Simulation summary

SrCa₂Cu₂ (space group P4/mbm); r2SCAN meta-GGA; D(EF): 0.87 per eV per atom
Rb₃Y₂AcSe₆ (space group C2/m); r2SCAN+rVV10; Rb 4p electron count per atom (filled states): 6.0; Rb 4p-band center vs. VBM (occupied states): -10.28 eV; Y 4d electron count per atom (filled states): 1.7; Ac 6d electron count per atom (filled states): 1.8; Ac 5f electron count per atom (filled states): 0.5; Ac 5f-band center vs. VBM (occupied states): -2.27 eV